Calculated properties

At the transition-state theory on r2SCAN+rVV10 level, (1-ethyl-1,4-cyclohexadiene)(ethylbenzene)ruthenium adsorbed on a full inhibitor layer of trimethoxy(propyl)silane (bound by Si(nPr)(OMe)3 → SiC6H15O3* + ½ H2; 1.9 per nm²) on pristine Ru(0001) (lateral cell area: 1.57 nm²) (remark: not checked against measurements; with estimated vibrations) shows a k_B T² d ln k_des/dT for molecular desorption at 250 °C of 0.74 eV, a log10 of the prefactor of molecular desorption in s⁻¹ at 250 °C of 19.1, a base-10 logarithm of the rate constant for desorption of the intact molecule in s⁻¹ at 150 °C of 10.2, a base-10 logarithm of the rate constant for desorption of the intact molecule in s⁻¹ at 250 °C of 11.9 and a base-10 logarithm of the rate constant for desorption of the intact molecule in s⁻¹ at 350 °C of 13.1.